| compound | symmetry | system | theory | remark | result |
|---|---|---|---|---|---|
| AlN | No. 186 | In_Al at the perfect basal screw dislocation, Burgers vector 1/3⟨11-20⟩, line along ⟨11-20⟩, core structure: shuffle set, in the middle of a six-membered ring, one defect per 12.4 Å of line | dielectric-dependent r2SCAN hybrid on r2SCAN geometries | the same calculation in r2SCAN missed its lab check in Si | binding energy to the dislocation in charge state 0 (positive = attractive) 1.09 eV |
| hexagonal La2O3 | No. 164 | Hf at the La position adjacent to Zr at the La position (Hf_La–Zr_La), charge 0, on the O site with 4 La at 2.37 to 2.45 Å | r2SCAN | such values missed their lab check, which had only other elements | mean initial-state La 3d binding energy shift of 2 atoms at 2.8 Å from the defect centre, relative to the pristine crystal 0.12 eV; La 3d binding energy shift relative to defect-free bulk in the initial-state approximation (single atom 4.0 Å from the defect centre) 0.04 eV; La 3d binding energy shift relative to defect-free bulk in the initial-state approximation (single atom 5.7 Å from the defect centre) -0.35 eV; La 3d binding energy shift relative to defect-free bulk in the initial-state approximation (single atom 5.8 Å from the defect centre) -0.36 eV |
| amorphous In-Zn oxide (In:Zn = 5:1) | - | In atom (with a share of the trapped electrons; neighbours O at 2.12, 2.14, 2.17 and 2.19 Å; nearest metal In at 3.05 Å; 2.12 Å from the defect) at an O vacancy (charge 0; the missing O was bonded to 2 In and 1 Zn; nearest metals In at 1.2 Å, In at 2.1 Å, Zn at 2.2 Å, Zn at 3.1 Å and In at 3.4 Å) | r2SCAN ΔSCF | not checked against measurements; a learned potential made the glass | EB(In 3d) − ⟨EB(In 3d, defect-free film)⟩ -0.16 eV |
| RuO4 adsorbed on Ru/Si-terminated CsCl-type RuSi(110) precovered with 7.2 CH3 per nm² | - | 0.97 nm² cell | RPBE//rev-vdW-DF2 | the same calculation in rev-vdW-DF2 missed its lab check on clean surfaces; the surface itself rearranges; an adsorbed state may be short-lived | ΔE_ads (negative for stable adsorption) -1.35 eV; weakening of adsorption relative to the clean surface (positive if weaker) 1.80 eV |
| hydroxylated m-ZrO2(001) (7.5 bridging OH nm⁻²) after exchange of 1.9 OH nm⁻² for F | - | 1.07 nm² cell | RPBE//r2SCAN+rVV10 | - | vacuum level shift relative to the unmodified surface, referenced to the electrostatic potential deep in the slab 0.29 eV |
| a-Ga-Zn-O (cation ratio Ga:Zn = 1:2) | - | O atom (bonded to 1 Ga and 3 Zn; 3.46 Å from the defect) (the higher in coupling of 2 such) at an O vacancy holding two H (charge +2; as one H on metal and a hydroxyl; the missing O was bonded to 2 Ga and 1 Zn; nearest metals Ga at 1.9 Å, Ga at 1.9 Å, Ga at 2.9 Å, Zn at 3.0 Å and Zn at 3.3 Å) | r2SCAN | such values missed their lab check; a learned potential made the glass | ¹⁷O QCC (C_Q) -2.12 MHz; η (EFG) 0.47 |
| aqueous-phase Si–N bond cleavage by H2O in the silicon nitride model cluster Si(NH2)3-NH2 | - | 2 further explicit waters, in pure water, associative path | ωB97M-V/C-PCM//B3LYP-D4 | this method missed its lab check; the change with temperature is unreliable; ωB97M-V's Si-N barriers are far below those from measured etch rates | log10 of the Eyring rate constant per bond (s⁻¹) in pure water at 80 °C -0.6; log10 of the Eyring rate constant per bond (s⁻¹) in pure water at 160 °C 0.3 |
| alpha-Al2O3 | No. 167 | C at the Al position adjacent to Ga at the Al position (C_Al–Ga_Al), charge +3, C1 symmetry, local vibrational mode: the 3rd highest of 3, mostly of atoms other than the defect's C | RPBE at r2SCAN's lattice | its lab check passed, but had no case like this | harmonic vibrational wavenumber 1034 cm^-1 |
| bixbyite Y2O3 | - | Al at the Y position adjacent to N at the O position (Al_Y–N_O), in its lowest form at each charge | DD-r2SCAN | the supercell may bias an open shell's anisotropy; not checked against measurements | lowest eigenvalue of the elastic dipole tensor in charge state 0 (positive for lattice expansion) -12.4 eV; median of the three elastic dipole tensor eigenvalues for the defect with charge 0 (positive when the crystal tends to expand) -9.8 eV; maximum eigenvalue of the elastic dipole tensor Pij for q = 0 (positive = expansive) -7.6 eV |
| 3C polytype of SiC (F-43m) in which lead substitutes for 1.56% of the carbon atoms (7.6×10²⁰ dopants per cm³) | - | periodic array of neutral dopants, at the undoped r2SCAN lattice, no spin-orbit coupling | TASK on r2SCAN geometries | not checked against measurements | calculated mean energy of the Pb p level in the gap above the valence band edge 1.12 eV; calculated Pb-p impurity band bottom relative to EV 0.72 eV; calculated top of the in-gap Pb p band, measured from the valence band maximum 1.43 eV; occupancy of the Pb p level in the band gap 100 %; Pb-projected weight of the Pb p-derived gap state 32 % |
| ordered In0.5Al0.5P | No. 115 | Re at the In position (Re_In) | DD-RSH-CAM | spin-orbit coupling matters here, and is left out; less sure for a partly filled d or f shell; a charge may not be stable | (2+/1+) double donor level above the valence band 0.22 eV; (2+/1+) double donor level below the conduction band 2.15 eV |
| In-Ga-Zn oxide (amorphous, 2:3:1 metal atomic ratio) | - | O atom (neighbours Ga at 1.87 Å (which has 4 O), In at 2.15 Å (5 O), In at 2.18 Å (6 O); 2.6 Å from the defect) at an O vacancy (charge +2; the missing O was bonded to 1 In and 2 Ga; nearest metals Ga at 2.2 Å, In at 2.3 Å, Ga at 2.4 Å, Ga at 3.4 Å and Zn at 3.5 Å), 1 eV broadening, energy scale calibrated to ZnO's measured peak | r2SCAN with a full core hole | not checked against measurements; a learned potential made the glass | σ_peak (O K-edge absorption, 1st of 2 peaks) 1.42 Mb; σ_peak (O K-edge, 2nd of 2 peaks) 0.83 Mb |
| clean Ti(0001) surface | - | Cl atom (in Cl4Mo; bonded to Mo, and to 2 Ti of the surface) of the adsorbed product of the step MoCl5 → MoCl4* + Cl*, coverage 0.84 per nm² | r2SCAN+rVV10 | the product may have lower forms | length of the Cl–Mo bond 2.51 Å; distance from Cl to the nearest surface Ti atom 2.50 Å; distance from Cl to the farthest surface Ti atom bonded to it 2.60 Å; vertical distance above the highest heavy atom of the adsorbate-free surface 2.2 Å |
| bare beta-Ga2O3(010) | - | reaction Ga* + 3 HCl(g) + en(g) → Ga vacancy holding 3 H + GaCl3(en)(g) (en = ethylenediamine) at a top Ga atom (originally bonded to 3 O), 1.37 nm² cell | RPBE//r2SCAN+rVV10 | not checked against measurements; the surface is metastable, as it has a lower form | ΔE_overall per atom removed -4.92 eV |
| Si-I | - | Ge at a substitutional site adjacent to a Cu interstitial (Ge_Si–Cu_i), net spin 0 μB at charge +1 and 1 μB at charge 0 | r2SCAN | depends on the cell's size; this method missed its lab check | (1+/0) donor level above the valence band 0.67 eV; (1+/0) donor level below the conduction band 0.11 eV |
| ZrN(100) slab, initially bare, with Br surface coverage of 14.3 atoms per square nanometre | - | reaction Br(g) → Br(surface), 0.84 nm² cell | r2SCAN+rVV10 | not checked against measurements; a rebuilt layer, which a real surface needn't reach; its electronic state is in doubt | average ΔE of reaction over the coverage range from zero to the present coverage -3.20 eV |
| the reaction Hf(NH2)Br* → HfBr* + NH2* on Hf/N-terminated HfN(100) | - | - | RPBE//rev-vdW-DF2 | - | transition-state energy relative to the adsorbed reactant 1.57 eV |
| clean Ag(100) surface | - | recoil ejection of Ag from the surface, kick along the outward normal to the Ag atom, which has 8 Ag-Ag bonds to the surface and is outermost, 1.33 nm² cell at 0 K, one trajectory after a recoil of 3.781 eV | r2SCAN molecular dynamics | - | force on silver directed back towards the surface at 22.18 fs 0.93 eV/Å; force on silver directed back towards the surface at 40.82 fs 1.11 eV/Å; force on silver directed back towards the surface at 65.33 fs 1.19 eV/Å; force on silver directed back towards the surface at 93.27 fs 1.13 eV/Å; force on silver directed back towards the surface at 120.41 fs 0.99 eV/Å; force on silver directed back towards the surface at 156.38 fs 0.81 eV/Å |
| reaction Ni(Me-amd)2* → Ni(CH3NC(CH3)NCH2)(Me-amd)* + H* on Ni/Si-terminated NiSi(010) (axes b < a < c) | - | Me-amd: N,N'-dimethylacetamidinate | optB88-vdW//rev-vdW-DF2 | this method puts whole depositions too far uphill; the surface itself rearranges | energy of reaction with all species adsorbed separately -0.42 eV |
| CoSi | No. 198 | B20 structure, in shear on (001) along [100], other stresses relaxed | r2SCAN | - | stored elastic energy under 18.6% shear deformation 134.6 meV/atom; stored elastic energy under 19.2% shear deformation 141.6 meV/atom; stored elastic energy under 20.1% shear deformation 151.6 meV/atom; stored elastic energy under 21% shear deformation 160.6 meV/atom |
| grain boundary diffusion of Ru along the Σ5 (210)[001] symmetric tilt grain boundary in fcc Rh | - | - | PBEsol | the same calculation in r2SCAN missed its lab check; not relaxed in its magnetic state | activation energy in the easiest direction minus the bulk value -2.15 eV; segregation-corrected activation energy difference, Qgb + E_seg − Q_bulk (easiest direction) -2.20 eV |
| prereaction complex for gas-phase formation of TaCl3F2 and HF from TaCl2F3 and HCl by protonolysis | - | singlet | ωB97X-D3(BJ) | - | d(H–F) for the bond formed by the reaction 2.48 Å; Mayer bond order (MBO) of the H–F bond created during the reaction 0.00 |
| zinc-blende InSb | - | Ba at the In position (Ba_In) | HSE06 | this method missed its lab check | highest stable defect charge state 1 e; lowest thermodynamically stable charge state 0.00 e |
| zinc-blende GaAs | F-43m | Be on Ga's site next to a vacancy of As, net spin 0 μB at charge +2 and 1 μB at charge +1 | r2SCAN | one charge is never the lowest (negative U); this method missed its lab check | (2+/1+) double donor level above the valence band 0.23 eV; (2+/1+) double donor level below the conduction band 0.73 eV |
| In-Ga-Zn oxide (amorphous, 1:4:1 metal atomic ratio) | - | Ga atom (bonded to 4 O at 1.82 to 1.86 Å) (the 2nd highest in coupling of 3 such), defect-free, quenched sample 5 | r2SCAN | such values missed their lab check; a learned potential made the glass | ⁷¹Ga quadrupole coupling C_Q (eQV_zz/h) 13.1 MHz; η (EFG) 0.24 |
| the aqueous equilibrium [Nb(SO4)(OH)3(H2O)2] + HSO4⁻ + H⁺ ⇌ [NbO(HSO4)(SO4)(H2O)3] + H2O | - | ligand, in any protonation state: sulfate | ωB97M-V/C-PCM//B3LYP-D4 with no outer waters and a literature proton hydration energy | not checked against measurements, and ωB97M-V/SMD's mean absolute error on binding constants is 9.3 log units | logarithm of the equilibrium constant (log_10 K) at 25 °C -4.7 |
| Al(CH3)3F(ads) → Al(CH3)2F(ads) + CH3(ads) on Mo(321) | - | - | rev-vdW-DF2 | - | r(Al···C) of the scissile bond in the transition structure 2.80 Å; magnitude of the imaginary frequency at the transition state in the rigid-slab approximation 127 cm^-1; ΔZPE‡ (forward) -0.02 eV |
| zinc-blende ZnS | - | Au at the Zn position (Au_Zn), in its lowest form at each charge | HSE06 | the spin is unsure; not checked against measurements | (1+/0) donor level above the valence band 0.23 eV; shift per unit pressure of the (+1/0) defect level measured from the valence band edge, ET − EV -14 meV/GPa; pressure coefficient of the energy separation from the (+1/0) level up to the CBM 77 meV/GPa |
| HfO2/SiO2 on Si(001) | - | O atom (bonded to 2 Si at 1.64 to 1.65 Å with an angle of 144°; 3.6 Å from the defect's centre; 2.4 Å into the amorphous SiO2 from the Si/SiO2 interface at the channel's lower face) at an O vacancy (charge 0; 0.2 Å into the Si from the Si/SiO2 interface at the channel's lower face) in a stack | HSE06 ΔSCF | atoms' shifts narrowly missed their lab check; one small model of the interface | ΔEB(O 1s) relative to the same atom in the defect-free system 0.04 eV |
| a-Ga-Zn-O (cation ratio Ga:Zn = 2:1) | - | O atom (bonded to 2 Ga and 1 Zn; 3.14 Å from the defect) at an O vacancy holding one H (charge -1; as H on metal; the missing O was bonded to 3 Ga; nearest metals Ga at 1.5 Å, Ga at 1.7 Å, Ga at 2.1 Å, Zn at 3.6 Å and Ga at 3.6 Å) | r2SCAN | not checked against measurements; a learned potential made the glass; metals trap two of the electrons; without the cell's charged background, about 0.2 eV higher per unit of positive charge; with the core hole its sign may differ | initial-state oxygen 1s core-electron binding energy minus its mean value in the film without defects -0.22 eV; initial-state O 1s core-level binding energy shift relative to the same atom in the defect-free structure -0.34 eV |
| AlOs | No. 221 | In diffusion by exchange with a vacancy, on Al's site, paired with a vacancy of Al | r2SCAN | not checked against measurements; an upper bound; activation energies built on it missed their lab check | migration barrier in all three dimensions 4.42 eV; highest transition-state energy among the impurity hops, referenced to the ground-state impurity–vacancy complex 3.91 eV |
| interstitial H in amorphous In2O3 (in cells of 150 atoms) | - | - | DD-PBE0 | a learned potential made the glass; not checked against measurements | sample-to-sample spread (1σ) in the +1/-1 transition level, with each charge at its most stable site and only the hydride form at charge -1 0.08 eV |